Computed values

Task: estimate the RPBE-D3//r2SCAN+rVV10 result for SiMe3(OMe) adsorbed on α-cristobalite SiO2(101) with 4.9 single silanols per nm² (coverage 0.61 per nm², intact) (remark: the same calculation in r2SCAN+rVV10 missed its lab check).
Answer: ΔE_ads (negative means binding) -0.78 eV